| Crystal | Symmetry | Method | States at Fermi level with spin-orbit coupling [per eV per atom] |
|---|---|---|---|
| Cs8Ag2HgO (cesium silver mercury oxide) | #2 | r2SCAN | 0.07 |
| Ta3Te2Se4 | #187 | r2SCAN+rVV10 | 0.66 |